Computed values

MnRuNiGa [F$\bar{4}$3m, cubic], (110) surface plane, 4.1 Å film / PBEsol+SOC / net magnetization: 0.9 Bohr magnetons per atom
NdIrInGa4 [P4/mmm] / r²SCAN / net magnetization: 0.5 Bohr magnetons per atom
IrCu$_3$Al$_6$, thin film exposing the (11$\bar{2}$0) face, about 8 Å thick, with Ti for the outermost Al / PBEsol / net magnetization: 0.0 Bohr magnetons per atom
CrAl$_3$, thin film exposing the (0001) face, about 9 Å thick, with Zn for the outermost Al / PBEsol / net magnetization: 0.8 Bohr magnetons per atom